First-principles data

When BrCl₂Cs₂IPb in Imm2 is calculated with r2SCAN, the electron effective mass is 0.28 m_e.

When Na₂PbS₂ in P3̄m1 is calculated with r2SCAN, the electron effective mass is 0.34 m_e.

We ran rVV10+SOC on AsCl₆MgTl in P312 and found that its electron effective mass is 0.96 m_e.

When CuS₇Y₃Zr in P6₃mc is calculated with r2SCAN, the electron effective mass is 0.60 m_e.